Simulation summary

At the HSE level, a C dangling bond (backed by three Si, a C adatom over a second-layer C) near the interface of nitrided SiO2 on the polar faces of 4H-SiC (0.5 Å into the amorphous SiO2 from interface 1, the Si face, (0001), of 4H-SiC against nitrided SiO2, total charge +1, reaction: C-H + H on an anion → bare C + H2) (remark: one path at one site in one model; the bonds that change differ from those named; an end point may not be fully relaxed; this method missed its lab check) shows an energy of the final state relative to the neutral dangling bond alone, H2 in the gas and a hole at the valence edge of 4H-SiC of -2.54 eV.
According to HSE, a Si dangling bond (backed by three C) near the interface of Al2O3 on 4H-SiC(0001) (0.9 Å into the 4H-SiC from interface 1, the Si face, (0001), of 4H-SiC against Al2O3, total charge +1, reaction: among the atoms of Si-H + H in a bond of the channel, a step that breaks C-H, Si-H and Al-O and forms O-H) (remark: one path at one site in one model; an end point may not be fully relaxed; the path dips below its end; not checked against measurements) has an energy of the final state relative to the neutral dangling bond alone, H2 in the gas and a hole at the valence edge of 4H-SiC of -2.76 eV.